Relaxed structures from a DFT study of Sb substituting for Si at the coincidence interface of tetragonal WSi2(110) with N-terminated TiN(111)

They can include metastable forms and reference structures, such as a clean host or a free molecule. Learned potentials proposed many of the starting structures, and made any amorphous part.

A periodic cell (N36SbSi51Ti27W26), relaxed in r2SCAN with the first 30 atoms held:
141
Lattice="9.0291 0 0 4.4596 7.8509 0 0.211 0.8546 23.8092" pbc="T T T"
Ti 1.488 0.871 19.346
Ti 7.527 0.857 19.289
Ti 6.018 3.502 19.304
Ti 9.008 3.496 19.255
Ti 4.458 6.132 19.273
Ti 7.488 6.1 19.286
Ti 10.525 6.139 19.298
Ti 4.536 0.872 19.383
Ti 3.003 3.52 19.427
N 1.38 2.684 20.333
N 7.472 7.735 20.333
N 4.603 2.68 20.39
N 3.004 5.223 20.354
N 8.992 5.24 20.44
N 4.514 7.879 20.362
N 10.48 7.886 20.368
N 7.53 2.649 20.507
N 6.009 5.255 20.503
W 7.517 4.397 21.996
Si 5.136 3.008 22.128
Si 9.947 2.996 22.067
Si 9.708 5.662 22.109
Si 7.502 7.181 22.072
Si 7.518 1.8 22.158
Si 5.261 5.669 22.156
W 2.986 4.462 22.406
W 5.163 8.274 22.364
W 9.798 8.267 22.392
Si 12.005 7.001 22.517
Si 2.984 1.752 22.559
Si 8.383 4.156 0.609
W 8.421 1.56 0.734
Si 1.633 2.885 0.746
Si 6.186 2.877 0.671
W 6.145 5.471 0.733
Si 8.405 6.766 0.741
Si 1.651 0.238 0.818
Si 6.177 0.26 0.752
W 3.931 1.564 0.805
Si 3.905 4.163 0.757
W 10.645 5.475 0.81
Si 3.892 6.798 0.79
Si 2.808 0.906 3.031
Si 7.322 0.91 2.997
Si 5.04 2.206 3.034
Si 9.539 2.204 3.01
W 2.775 3.507 3.031
W 7.288 3.514 3.006
Si 5.038 4.827 2.993
Si 9.534 4.819 3.016
Si 7.262 6.117 3.001
Si 11.765 6.119 3.023
W 5.002 7.437 3.034
W 9.516 7.445 3.029
Si 1.664 0.238 5.291
Si 6.178 0.235 5.272
W 3.914 1.55 5.302
W 8.43 1.552 5.283
Si 1.654 2.854 5.302
Si 6.176 2.861 5.279
Si 3.885 4.154 5.279
Si 8.404 4.154 5.286
W 6.151 5.467 5.274
W 10.659 5.465 5.282
Si 3.888 6.785 5.308
Si 8.405 6.787 5.278
W 7.303 3.488 7.55
Si 5.019 4.806 7.525
Si 7.266 6.161 7.514
W 4.976 7.433 7.521
W 9.524 7.424 7.532
Si 2.79 0.887 7.639
Si 7.308 0.89 7.56
Si 5.04 2.19 7.574
Si 9.564 2.172 7.604
W 2.764 3.499 7.573
Si 9.542 4.805 7.58
Si 11.77 6.106 7.55
W 6.134 5.44 9.642
Si 3.86 6.776 9.725
Si 8.435 6.755 9.749
W 8.39 1.547 9.834
Si 6.18 2.838 9.835
Si 3.919 4.161 9.816
Si 8.329 4.229 9.81
Si 10.642 8.064 9.805
W 3.982 1.533 9.855
Si 1.696 2.822 9.895
W 10.647 5.474 9.865
Sb 6.161 7.98 10.723
Si 5.328 4.854 11.779
W 9.318 3.525 12.009
W 3.025 3.621 12.107
Si 8.017 1.161 12.193
Si 10.474 6.11 12.239
Si 4.422 0.924 12.274
N 10.348 7.816 12.95
N 4.498 2.462 13.249
N 7.622 2.572 13.204
N 9.136 5.278 13.166
N 11.863 5.399 13.226
N 1.541 2.579 13.274
N 5.982 5.238 13.305
N 7.631 7.949 13.28
N 13.363 7.982 13.296
Ti 7.556 4.35 14.24
Ti 6.013 7.058 14.272
Ti 2.951 1.78 14.444
Ti 4.437 4.345 14.365
Ti 6.032 1.821 14.491
Ti 9.129 1.792 14.517
Ti 10.552 4.35 14.516
Ti 8.936 6.957 14.476
Ti 12.065 6.968 14.456
N 4.538 0.884 15.647
N 7.519 0.894 15.632
N 6.018 3.513 15.582
N 8.992 3.538 15.642
N 4.482 6.136 15.579
N 7.476 6.113 15.567
N 1.538 0.852 15.654
N 3.039 3.513 15.673
N 10.506 6.141 15.665
Ti 7.525 2.634 16.847
Ti 6.015 5.256 16.762
Ti 8.978 5.254 16.82
Ti 7.49 7.878 16.845
Ti 1.532 2.632 16.869
Ti 4.496 2.627 16.871
Ti 2.975 5.255 16.87
Ti 4.452 7.893 16.857
Ti 10.513 7.862 16.882
N 5.987 6.975 18.033
N 3.02 1.761 18.106
N 6.024 1.769 18.068
N 9.03 1.765 18.065
N 4.511 4.375 18.06
N 7.484 4.383 18.051
N 10.515 4.379 18.063
N 8.985 6.986 18.058
N 12.008 6.99 18.098

A periodic cell (N36SbSi51Ti27W26), relaxed in r2SCAN with the first 30 atoms held:
141
Lattice="9.0291 0 0 4.4596 7.8509 0 0.211 0.8546 23.8092" pbc="T T T"
Ti 1.488 0.871 19.346
Ti 7.527 0.857 19.289
Ti 6.018 3.502 19.304
Ti 9.008 3.496 19.255
Ti 4.458 6.132 19.273
Ti 7.488 6.1 19.286
Ti 10.525 6.139 19.298
Ti 4.536 0.872 19.383
Ti 3.003 3.52 19.427
N 1.38 2.684 20.333
N 7.472 7.735 20.333
N 4.603 2.68 20.39
N 3.004 5.223 20.354
N 8.992 5.24 20.44
N 4.514 7.879 20.362
N 10.48 7.886 20.368
N 7.53 2.649 20.507
N 6.009 5.255 20.503
W 7.517 4.397 21.996
Si 5.136 3.008 22.128
Si 9.947 2.996 22.067
Si 9.708 5.662 22.109
Si 7.502 7.181 22.072
Si 7.518 1.8 22.158
Si 5.261 5.669 22.156
W 2.986 4.462 22.406
W 5.163 8.274 22.364
W 9.798 8.267 22.392
Si 12.005 7.001 22.517
Si 2.984 1.752 22.559
Si 8.381 4.163 0.608
Si 6.176 0.267 0.749
W 8.42 1.569 0.73
Si 6.186 2.885 0.671
Si 10.661 2.893 0.745
W 6.144 5.478 0.731
Si 8.404 6.773 0.741
Si 1.649 0.245 0.816
W 3.93 1.573 0.804
Si 3.904 4.171 0.755
W 10.643 5.482 0.809
Si 3.89 6.805 0.789
Si 2.808 0.92 3.027
Si 7.319 0.925 2.995
Si 5.042 2.221 3.032
Si 9.536 2.219 3.003
W 2.773 3.521 3.029
W 7.287 3.527 3.006
Si 5.036 4.839 2.992
Si 9.532 4.832 3.017
Si 7.26 6.129 2.997
Si 11.762 6.131 3.018
W 5 7.451 3.03
W 9.514 7.458 3.027
Si 1.663 0.257 5.282
Si 6.176 0.255 5.28
W 3.92 1.573 5.295
W 8.426 1.573 5.283
Si 1.655 2.876 5.287
Si 6.176 2.882 5.283
Si 3.886 4.173 5.288
Si 8.401 4.172 5.299
W 6.148 5.485 5.272
W 10.661 5.484 5.282
Si 3.882 6.801 5.282
Si 8.406 6.804 5.262
Si 5.031 4.826 7.535
Si 7.284 6.17 7.493
W 9.519 7.442 7.522
W 4.991 7.472 7.509
Si 2.791 0.907 7.574
Si 7.303 0.92 7.554
Si 5.029 2.209 7.602
Si 9.562 2.218 7.571
W 2.766 3.522 7.57
W 7.308 3.519 7.579
Si 9.55 4.832 7.582
Si 11.777 6.134 7.556
W 6.114 5.56 9.632
W 3.907 1.486 9.835
W 8.482 1.487 9.795
Si 3.855 4.25 9.789
Si 8.381 4.343 9.802
Si 3.906 6.827 9.786
Si 8.364 6.817 9.825
Si 10.648 7.995 9.751
Si 6.125 8.062 9.844
Si 1.708 2.765 9.934
W 10.64 5.498 9.862
Sb 6.194 2.846 10.335
Si 5.28 5.018 11.796
W 9.371 3.552 11.966
W 3.021 3.63 12.103
Si 8.279 1.17 12.161
Si 10.449 6.128 12.244
Si 4.312 0.87 12.269
N 10.249 7.791 12.97
N 4.461 2.435 13.239
N 7.671 2.532 13.183
N 9.128 5.261 13.171
N 11.858 5.414 13.222
N 1.545 2.582 13.311
N 5.986 5.241 13.328
N 4.403 7.947 13.314
N 7.558 7.924 13.305
Ti 7.544 4.317 14.238
Ti 6.029 7.064 14.267
Ti 6.021 1.798 14.431
Ti 4.448 4.327 14.379
Ti 2.937 1.781 14.468
Ti 10.558 4.346 14.497
Ti 8.94 6.949 14.487
Ti 12.062 6.961 14.46
Ti 9.123 1.788 14.565
N 4.536 0.872 15.645
N 7.515 0.884 15.621
N 6.019 3.495 15.571
N 8.995 3.539 15.643
N 4.474 6.126 15.587
N 7.472 6.101 15.578
N 1.539 0.842 15.667
N 3.033 3.51 15.678
N 10.506 6.135 15.666
Ti 7.509 2.625 16.837
Ti 6.014 5.243 16.766
Ti 8.981 5.242 16.819
Ti 1.535 2.628 16.881
Ti 4.51 2.618 16.862
Ti 2.963 5.248 16.87
Ti 4.459 7.879 16.867
Ti 7.482 7.872 16.859
Ti 10.517 7.867 16.876
N 7.483 4.379 18.05
N 5.988 6.968 18.038
N 3.023 1.757 18.108
N 6.024 1.765 18.07
N 9.025 1.762 18.065
N 4.508 4.37 18.058
N 10.515 4.377 18.07
N 8.988 6.981 18.057
N 12.004 6.986 18.099

A periodic cell (N36SbSi51Ti27W26), relaxed in r2SCAN with the first 30 atoms held:
141
Lattice="9.0291 0 0 4.4596 7.8509 0 0.211 0.8546 23.8092" pbc="T T T"
Ti 1.488 0.871 19.346
Ti 7.527 0.857 19.289
Ti 6.018 3.502 19.304
Ti 9.008 3.496 19.255
Ti 4.458 6.132 19.273
Ti 7.488 6.1 19.286
Ti 10.525 6.139 19.298
Ti 4.536 0.872 19.383
Ti 3.003 3.52 19.427
N 1.38 2.684 20.333
N 7.472 7.735 20.333
N 4.603 2.68 20.39
N 3.004 5.223 20.354
N 8.992 5.24 20.44
N 4.514 7.879 20.362
N 10.48 7.886 20.368
N 7.53 2.649 20.507
N 6.009 5.255 20.503
W 7.517 4.397 21.996
Si 5.136 3.008 22.128
Si 9.947 2.996 22.067
Si 9.708 5.662 22.109
Si 7.502 7.181 22.072
Si 7.518 1.8 22.158
Si 5.261 5.669 22.156
W 2.986 4.462 22.406
W 5.163 8.274 22.364
W 9.798 8.267 22.392
Si 12.005 7.001 22.517
Si 2.984 1.752 22.559
Si 8.378 4.16 0.604
Si 6.171 0.263 0.749
W 8.415 1.565 0.731
Si 6.182 2.881 0.669
Si 10.657 2.889 0.742
W 6.14 5.473 0.731
Si 8.4 6.769 0.739
Si 1.645 0.241 0.815
W 3.925 1.568 0.805
Si 3.9 4.167 0.754
W 10.639 5.478 0.809
Si 3.887 6.802 0.788
Si 2.799 0.912 3.026
Si 7.311 0.916 2.991
Si 5.032 2.212 3.026
Si 9.528 2.211 3
W 2.765 3.514 3.03
W 7.278 3.52 3.004
Si 5.029 4.832 2.989
Si 9.525 4.826 3.014
Si 7.252 6.122 2.996
Si 11.753 6.123 3.018
W 4.993 7.442 3.03
W 9.506 7.45 3.031
Si 1.652 0.246 5.287
Si 6.16 0.239 5.288
W 3.905 1.56 5.295
W 8.418 1.558 5.274
Si 1.645 2.868 5.285
Si 6.163 2.869 5.264
Si 3.87 4.162 5.279
Si 8.394 4.165 5.284
W 6.136 5.479 5.275
W 10.646 5.474 5.291
Si 3.867 6.789 5.276
Si 8.397 6.795 5.269
Si 7.292 0.9 7.526
Si 9.548 2.212 7.548
W 7.286 3.501 7.543
Si 4.997 4.817 7.504
Si 7.265 6.142 7.507
W 9.509 7.438 7.548
W 4.974 7.457 7.52
Si 2.794 0.895 7.587
Si 5.025 2.199 7.577
W 2.751 3.508 7.574
Si 9.531 4.833 7.613
Si 11.756 6.12 7.578
W 6.069 5.479 9.636
Si 10.689 8.107 9.75
W 8.411 1.519 9.778
W 3.943 1.581 9.841
Si 6.15 2.849 9.836
Si 8.295 4.109 9.805
Si 3.902 4.174 9.817
Si 3.878 6.796 9.815
Si 6.012 8.099 9.778
Si 1.698 2.774 9.937
W 10.674 5.461 9.89
Sb 8.3 6.765 10.284
Si 5.298 4.923 11.789
W 9.374 3.515 11.981
W 3.032 3.601 12.112
Si 8.195 1.181 12.158
Si 4.381 0.946 12.291
Si 10.497 6.118 12.27
N 10.303 7.806 12.98
N 7.659 2.552 13.193
N 9.149 5.257 13.161
N 11.88 5.395 13.239
N 4.5 2.466 13.271
N 1.556 2.587 13.328
N 5.99 5.239 13.309
N 4.388 7.964 13.293
N 7.6 7.952 13.291
Ti 7.556 4.335 14.236
Ti 6.041 7.077 14.254
Ti 4.453 4.338 14.385
Ti 2.951 1.79 14.473
Ti 6.049 1.808 14.465
Ti 9.13 1.792 14.543
Ti 10.562 4.35 14.516
Ti 8.95 6.965 14.485
Ti 12.079 6.974 14.461
N 7.529 0.888 15.627
N 6.03 3.506 15.58
N 8.999 3.541 15.644
N 4.488 6.135 15.585
N 7.479 6.11 15.567
N 1.545 0.846 15.661
N 4.545 0.877 15.651
N 3.042 3.515 15.684
N 10.515 6.14 15.666
Ti 7.523 2.631 16.842
Ti 6.022 5.252 16.762
Ti 8.982 5.251 16.817
Ti 1.54 2.63 16.88
Ti 4.512 2.622 16.873
Ti 2.973 5.252 16.875
Ti 4.462 7.883 16.863
Ti 7.49 7.871 16.854
Ti 10.522 7.864 16.881
N 5.992 6.972 18.036
N 3.026 1.759 18.109
N 6.029 1.768 18.072
N 9.031 1.763 18.066
N 4.514 4.373 18.06
N 7.487 4.382 18.05
N 10.517 4.379 18.068
N 8.991 6.983 18.058
N 12.009 6.989 18.101

A periodic cell (N36SbSi51Ti27W26), relaxed in r2SCAN with the first 30 atoms held:
141
Lattice="9.0291 0 0 4.4596 7.8509 0 0.211 0.8546 23.8092" pbc="T T T"
Ti 1.488 0.871 19.346
Ti 7.527 0.857 19.289
Ti 6.018 3.502 19.304
Ti 9.008 3.496 19.255
Ti 4.458 6.132 19.273
Ti 7.488 6.1 19.286
Ti 10.525 6.139 19.298
Ti 4.536 0.872 19.383
Ti 3.003 3.52 19.427
N 1.38 2.684 20.333
N 7.472 7.735 20.333
N 4.603 2.68 20.39
N 3.004 5.223 20.354
N 8.992 5.24 20.44
N 4.514 7.879 20.362
N 10.48 7.886 20.368
N 7.53 2.649 20.507
N 6.009 5.255 20.503
W 7.517 4.397 21.996
Si 5.136 3.008 22.128
Si 9.947 2.996 22.067
Si 9.708 5.662 22.109
Si 7.502 7.181 22.072
Si 7.518 1.8 22.158
Si 5.261 5.669 22.156
W 2.986 4.462 22.406
W 5.163 8.274 22.364
W 9.798 8.267 22.392
Si 12.005 7.001 22.517
Si 2.984 1.752 22.559
Si 8.384 4.158 0.605
Si 6.178 0.262 0.749
W 8.422 1.563 0.731
Si 1.634 2.888 0.744
Si 6.188 2.879 0.668
W 6.146 5.472 0.731
Si 8.406 6.768 0.739
Si 1.651 0.239 0.815
W 3.932 1.567 0.804
Si 3.906 4.165 0.754
W 10.646 5.477 0.81
Si 3.893 6.8 0.788
Si 2.81 0.909 3.025
Si 7.324 0.914 2.994
Si 5.045 2.211 3.024
Si 9.54 2.207 3.001
W 2.777 3.512 3.03
W 7.291 3.517 3.006
Si 5.04 4.83 2.99
Si 9.538 4.823 3.014
Si 7.263 6.119 2.994
Si 11.766 6.121 3.021
W 5.004 7.441 3.032
W 9.519 7.447 3.028
Si 1.665 0.24 5.292
Si 6.183 0.238 5.279
W 8.437 1.55 5.283
W 3.923 1.558 5.289
Si 1.659 2.864 5.283
Si 6.182 2.867 5.269
Si 3.89 4.161 5.286
Si 8.409 4.16 5.28
W 6.151 5.477 5.274
W 10.667 5.471 5.292
Si 3.889 6.787 5.289
Si 8.412 6.79 5.26
W 7.306 3.493 7.54
Si 5.024 4.83 7.531
Si 7.3 6.139 7.494
W 9.523 7.429 7.528
W 5.003 7.458 7.55
Si 2.81 0.901 7.553
Si 7.317 0.888 7.555
Si 5.048 2.197 7.559
Si 9.563 2.21 7.567
W 2.772 3.505 7.574
Si 9.547 4.814 7.591
Si 11.771 6.108 7.583
W 6.171 5.457 9.628
W 3.949 1.514 9.82
W 8.428 1.585 9.8
Si 6.201 2.842 9.827
Si 3.95 4.058 9.789
Si 8.332 4.239 9.822
Si 8.381 6.771 9.838
Si 6.224 8.086 9.758
Si 10.571 8.115 9.762
W 10.592 5.475 9.89
Si 1.702 2.774 9.957
Sb 3.914 6.799 10.224
Si 5.382 4.829 11.784
W 9.359 3.529 11.999
W 3.055 3.607 12.107
Si 8.177 1.236 12.177
Si 4.342 0.885 12.26
Si 10.43 6.111 12.267
N 10.263 7.788 12.966
N 4.487 2.439 13.241
N 7.636 2.577 13.212
N 9.121 5.256 13.191
N 11.847 5.396 13.232
N 1.548 2.602 13.311
N 5.994 5.236 13.317
N 7.57 7.936 13.289
N 13.39 7.981 13.29
Ti 7.541 4.339 14.256
Ti 6.021 7.074 14.254
Ti 4.436 4.346 14.371
Ti 12.064 6.971 14.448
Ti 2.942 1.787 14.453
Ti 6.018 1.807 14.461
Ti 10.55 4.356 14.531
Ti 8.932 6.963 14.491
Ti 9.124 1.799 14.551
N 4.532 0.879 15.647
N 7.514 0.89 15.625
N 6.013 3.504 15.58
N 4.474 6.135 15.577
N 7.466 6.112 15.576
N 1.538 0.846 15.659
N 3.038 3.512 15.678
N 8.991 3.54 15.652
N 10.504 6.143 15.668
Ti 7.517 2.631 16.845
Ti 8.973 5.249 16.826
Ti 6.011 5.251 16.766
Ti 1.533 2.63 16.878
Ti 4.501 2.622 16.867
Ti 2.967 5.254 16.87
Ti 4.451 7.884 16.861
Ti 7.483 7.875 16.852
Ti 10.514 7.863 16.88
N 5.985 6.973 18.035
N 3.021 1.76 18.108
N 6.023 1.767 18.07
N 9.027 1.762 18.066
N 4.508 4.373 18.06
N 7.481 4.382 18.053
N 10.514 4.379 18.069
N 8.985 6.985 18.058
N 12.006 6.99 18.1

A periodic cell (N36SbSi51Ti27W26), relaxed in r2SCAN with the first 30 atoms held:
141
Lattice="9.0291 0 0 4.4596 7.8509 0 0.211 0.8546 23.8092" pbc="T T T"
Ti 1.488 0.871 19.346
Ti 7.527 0.857 19.289
Ti 6.018 3.502 19.304
Ti 9.008 3.496 19.255
Ti 4.458 6.132 19.273
Ti 7.488 6.1 19.286
Ti 10.525 6.139 19.298
Ti 4.536 0.872 19.383
Ti 3.003 3.52 19.427
N 1.38 2.684 20.333
N 7.472 7.735 20.333
N 4.603 2.68 20.39
N 3.004 5.223 20.354
N 8.992 5.24 20.44
N 4.514 7.879 20.362
N 10.48 7.886 20.368
N 7.53 2.649 20.507
N 6.009 5.255 20.503
W 7.517 4.397 21.996
Si 5.136 3.008 22.128
Si 9.947 2.996 22.067
Si 9.708 5.662 22.109
Si 7.502 7.181 22.072
Si 7.518 1.8 22.158
Si 5.261 5.669 22.156
W 2.986 4.462 22.406
W 5.163 8.274 22.364
W 9.798 8.267 22.392
Si 12.005 7.001 22.517
Si 2.984 1.752 22.559
Si 8.385 4.165 0.604
Si 6.179 0.269 0.746
W 8.423 1.57 0.728
Si 6.189 2.887 0.664
Si 10.664 2.895 0.741
W 6.147 5.48 0.728
Si 8.407 6.775 0.737
Si 1.652 0.247 0.813
W 3.933 1.574 0.801
Si 3.907 4.172 0.751
W 10.647 5.484 0.808
Si 3.893 6.807 0.786
Si 2.813 0.924 3.021
Si 7.325 0.928 2.988
Si 5.047 2.224 3.024
Si 9.543 2.222 2.995
W 2.779 3.525 3.025
W 7.293 3.531 3
Si 5.042 4.843 2.984
Si 9.539 4.837 3.011
Si 7.266 6.133 2.991
Si 11.767 6.134 3.016
W 5.006 7.455 3.027
W 9.52 7.461 3.026
Si 1.672 0.262 5.273
Si 6.181 0.257 5.268
W 3.926 1.577 5.29
W 8.437 1.575 5.274
Si 1.664 2.884 5.282
Si 6.183 2.886 5.27
Si 3.89 4.178 5.273
Si 8.411 4.18 5.272
W 6.154 5.492 5.264
W 10.667 5.49 5.286
Si 3.888 6.805 5.281
Si 8.416 6.811 5.267
Si 7.329 0.926 7.521
W 7.308 3.519 7.548
Si 5.023 4.841 7.504
Si 7.292 6.167 7.476
W 9.52 7.449 7.529
W 5.003 7.48 7.512
Si 2.806 0.918 7.579
Si 5.042 2.215 7.575
Si 9.575 2.233 7.551
W 2.775 3.532 7.565
Si 9.551 4.838 7.6
Si 11.774 6.141 7.571
W 6.132 5.519 9.613
W 3.912 1.562 9.841
W 8.501 1.555 9.784
Si 6.178 2.984 9.813
Si 3.904 4.193 9.81
Si 8.325 4.266 9.847
Si 3.999 6.792 9.773
Si 8.3 6.776 9.782
Si 6.133 8.08 9.834
Si 1.708 2.791 9.935
W 10.639 5.454 9.888
Sb 10.672 8.109 10.062
Si 5.338 4.931 11.77
W 9.377 3.524 11.979
W 3.042 3.61 12.108
Si 8.285 1.207 12.165
Si 4.286 0.888 12.293
Si 10.433 6.074 12.287
N 10.232 7.766 12.985
N 7.655 2.537 13.192
N 9.116 5.238 13.195
N 11.858 5.393 13.233
N 4.473 2.433 13.25
N 1.551 2.583 13.328
N 5.986 5.225 13.312
N 7.548 7.924 13.309
N 4.388 7.951 13.301
Ti 7.536 4.308 14.241
Ti 6.016 7.057 14.269
Ti 6.02 1.788 14.445
Ti 4.44 4.326 14.375
Ti 2.933 1.779 14.481
Ti 10.55 4.337 14.524
Ti 8.929 6.95 14.502
Ti 12.061 6.963 14.458
Ti 9.12 1.786 14.565
N 7.513 0.879 15.625
N 6.016 3.491 15.574
N 8.989 3.533 15.65
N 4.473 6.124 15.583
N 7.465 6.096 15.58
N 1.535 0.837 15.671
N 4.531 0.867 15.651
N 3.035 3.507 15.685
N 10.504 6.131 15.669
Ti 7.513 2.622 16.841
Ti 6.011 5.241 16.767
Ti 8.975 5.24 16.824
Ti 1.533 2.623 16.885
Ti 4.508 2.615 16.867
Ti 2.966 5.247 16.872
Ti 4.453 7.876 16.867
Ti 7.48 7.867 16.863
Ti 10.513 7.859 16.881
N 5.985 6.966 18.038
N 3.022 1.755 18.11
N 6.024 1.763 18.072
N 9.026 1.76 18.067
N 4.507 4.368 18.061
N 7.481 4.376 18.052
N 10.514 4.375 18.07
N 8.986 6.979 18.06
N 12.004 6.985 18.102

A periodic cell (N36SbSi51Ti27W26), relaxed in r2SCAN with the first 30 atoms held:
141
Lattice="9.0291 0 0 4.4596 7.8509 0 0.211 0.8546 23.8092" pbc="T T T"
Ti 1.488 0.871 19.346
Ti 7.527 0.857 19.289
Ti 6.018 3.502 19.304
Ti 9.008 3.496 19.255
Ti 4.458 6.132 19.273
Ti 7.488 6.1 19.286
Ti 10.525 6.139 19.298
Ti 4.536 0.872 19.383
Ti 3.003 3.52 19.427
N 1.38 2.684 20.333
N 7.472 7.735 20.333
N 4.603 2.68 20.39
N 3.004 5.223 20.354
N 8.992 5.24 20.44
N 4.514 7.879 20.362
N 10.48 7.886 20.368
N 7.53 2.649 20.507
N 6.009 5.255 20.503
W 7.517 4.397 21.996
Si 5.136 3.008 22.128
Si 9.947 2.996 22.067
Si 9.708 5.662 22.109
Si 7.502 7.181 22.072
Si 7.518 1.8 22.158
Si 5.261 5.669 22.156
W 2.986 4.462 22.406
W 5.163 8.274 22.364
W 9.798 8.267 22.392
Si 12.005 7.001 22.517
Si 2.984 1.752 22.559
Si 8.384 4.143 0.603
Si 6.178 0.246 0.747
W 8.423 1.547 0.728
Si 1.634 2.873 0.74
Si 6.188 2.863 0.664
W 6.146 5.456 0.725
Si 8.405 6.752 0.735
Si 1.652 0.223 0.812
W 3.932 1.551 0.802
Si 3.907 4.15 0.752
W 10.645 5.461 0.805
Si 3.893 6.784 0.786
Si 2.81 0.88 3.02
Si 7.321 0.884 2.983
Si 5.045 2.182 3.025
Si 9.54 2.179 2.997
W 2.776 3.483 3.023
W 7.29 3.489 2.998
Si 5.041 4.801 2.983
Si 9.537 4.794 3.008
Si 7.263 6.09 2.99
Si 11.765 6.091 3.016
W 5.003 7.411 3.025
W 9.516 7.418 3.022
Si 1.667 0.197 5.277
Si 6.178 0.194 5.266
W 3.922 1.515 5.286
W 8.431 1.51 5.266
Si 1.663 2.823 5.277
Si 6.182 2.826 5.271
Si 3.89 4.118 5.271
Si 8.406 4.12 5.276
W 6.151 5.433 5.265
W 10.664 5.426 5.283
Si 3.884 6.744 5.278
Si 8.412 6.748 5.26
Si 7.298 0.831 7.538
Si 9.534 2.137 7.504
Si 5.022 4.763 7.512
Si 7.292 6.086 7.487
W 4.993 7.401 7.521
W 9.523 7.37 7.518
Si 2.808 0.833 7.572
Si 5.049 2.139 7.564
W 7.312 3.442 7.55
W 2.782 3.456 7.557
Si 9.55 4.766 7.605
Si 11.776 6.058 7.569
W 6.121 5.425 9.617
W 4.006 1.422 9.81
W 8.383 1.41 9.79
Si 6.186 2.76 9.817
Si 3.885 6.734 9.798
Si 8.387 6.733 9.806
Si 6.109 7.884 9.834
Si 10.641 8.003 9.801
Si 3.997 4.118 9.853
Si 8.261 4.211 9.892
W 10.637 5.476 9.895
Sb 1.68 2.684 10.034
Si 5.346 4.976 11.803
W 9.233 3.572 12.126
Si 8.115 1.146 12.173
W 3.107 3.702 12.187
Si 4.37 0.896 12.262
Si 10.456 6.153 12.262
N 10.301 7.827 12.96
N 4.506 2.468 13.223
N 7.612 2.554 13.191
N 9.118 5.339 13.212
N 1.546 2.619 13.3
N 6.015 5.28 13.332
N 11.846 5.463 13.259
N 7.588 7.966 13.294
N 13.405 7.984 13.308
Ti 7.567 4.363 14.247
Ti 6.035 7.105 14.269
Ti 2.94 1.826 14.434
Ti 4.457 4.385 14.364
Ti 6.032 1.836 14.459
Ti 9.131 1.814 14.529
Ti 10.552 4.384 14.51
Ti 8.941 6.98 14.5
Ti 12.061 6.994 14.484
N 4.54 0.906 15.648
N 7.521 0.914 15.633
N 6.019 3.522 15.582
N 7.475 6.132 15.585
N 4.479 6.155 15.592
N 1.544 0.866 15.657
N 3.045 3.534 15.679
N 8.997 3.557 15.653
N 10.507 6.165 15.685
Ti 6.016 5.271 16.776
Ti 8.978 5.268 16.829
Ti 1.532 2.64 16.877
Ti 4.504 2.632 16.876
Ti 7.519 2.64 16.85
Ti 2.966 5.259 16.87
Ti 4.453 7.906 16.868
Ti 7.492 7.898 16.856
Ti 10.516 7.884 16.89
N 5.988 6.982 18.034
N 3.02 1.773 18.108
N 6.023 1.777 18.073
N 9.03 1.773 18.068
N 4.511 4.383 18.061
N 7.483 4.39 18.053
N 10.515 4.387 18.07
N 8.985 6.994 18.061
N 12.009 6.995 18.099
